We ran HSE06 on interstitial C near the interface of SiO2 on the polar faces of 4H-SiC (0.5 Å into the 4H-SiC from interface 1, the Si face, (0001), of 4H-SiC against SiO2, bonded to 2 C + 1 Si at charge +2, bonded to 1 C + 3 Si at charge -2) (remark: one site in one model; this method missed its lab check) and found that its ε(+2/+1) − E_VBM, 4H-SiC is 0.82 eV, its +2/+1 defect level measured down from the conduction-band bottom of 4H-SiC is 2.32 eV, its +2/+1 trap level above the valence band edge of amorphous SiO2 is 2.99 eV, its E_CBM(a-SiO2) − ε(+2/+1) is 4.48 eV, its ε(+1/0) − E_VBM, 4H-SiC is 1.31 eV and its +1/0 defect level measured down from the conduction-band bottom of 4H-SiC is 1.82 eV.